Simulation summary

the gas-phase reaction La(iPrCp)3 + H2O → La(iPrCp)2(OH) + iPrCpH
functional: transition-state theory on ωB97M(2)//PBE0-D3(BJ)
remark: not checked against measurements; the saddle lies below the separated products; the barrier from the reactants' complex may be much higher
log10 of the rate per molecule in s⁻¹ under 100 Pa of the co-reactant (200 °C): -1.8
log10 of the rate per molecule in s⁻¹ under 100 Pa of the co-reactant (300 °C): -1.0
log10 of the rate per molecule in s⁻¹ under 100 Pa of the co-reactant (400 °C): -0.5

amorphous In-Ga-O with In:Ga = 2:1, 48 In atoms, defect-free, quenched sample 1
functional: DFT (r2SCAN)
remark: such values missed their lab check, which had only other elements; a learned potential made the glass
mean size of the quadrupole coupling C_Q of ¹¹⁵In (over all): 196 MHz
mean size of the quadrupole coupling C_Q of ¹¹⁵In (over the 18 bonded to 5 O): 209 MHz
mean size of the quadrupole coupling C_Q of ¹¹⁵In (over the 27 bonded to 6 O): 187 MHz

a-InGaZnO (In:Ga:Zn = 3:1:2), In atom (bonded to 6 O; 2.61 Å from the defect) at an O vacancy holding one H (charge +1; as H on metal; the missing O was bonded to 3 In and 1 Zn; nearest metals Zn at 1.7 Å, In at 2.2 Å, In at 2.5 Å, In at 2.6 Å and In at 3.4 Å)
functional: HSE06 on r2SCAN geometries
remark: such values missed their lab check, which had only other elements; a learned potential made the glass; includes a lasting rearrangement of the glass
quadrupole coupling C_Q of ¹¹⁵In: 186 MHz

gas-phase ligand exchange Cu(Me-amd) + Si2H6 → CuH + CH3NC(CH3)N(CH3)SiH2SiH3, Me-amd: N,N'-dimethylacetamidinate
functional: transition-state theory with Eckart tunneling on ωB97M-V//ωB97X-D3(BJ)
remark: not checked against measurements; overstated, as the saddle lies below the reactants; the pair may be trapped as a complex
log10 of the rate constant in cm³ molecule⁻¹ s⁻¹ (100 °C, high-pressure limit): -9.6
log10 of the rate constant in cm³ molecule⁻¹ s⁻¹ (200 °C, high-pressure limit): -9.9
log10 of the rate constant in cm³ molecule⁻¹ s⁻¹ (300 °C, high-pressure limit): -10.7
log10 of the rate constant in cm³ molecule⁻¹ s⁻¹ (400 °C, high-pressure limit): -11.5